## Ga3In3Te5Se in No. 6
TPSS results
remark: doubtful: it includes the strain energy of another functional's geometry
ΔH_mix relative to InGaTe2 (P2/m) and InGaSe2 (P2/m): 9.893 meV/atom

## In3Ga3TeSe5 in Pm
DFT-PBE results
remark: doubtful
ΔH_mix relative to InGaTe2 (P2/m) and InGaSe2 (P2/m): 10.62 meV/atom